Simulation summary

Fe4 Pt1 Ti5 (P4/mmm) was studied in r2SCAN, where its enthalpy of formation equals -0.37 eV per atom.
Br6 In1 Li1 Zr1 (P-31c) was studied in r²SCAN+rVV10, where its electron effective mass equals 1.30 mₑ.